Simulation summary

[HISS+SOC] MgCd2Hg2S5 in I-4m2, (100) surface, 6.2 Å film: computed lowest direct bandgap = 2.543 eV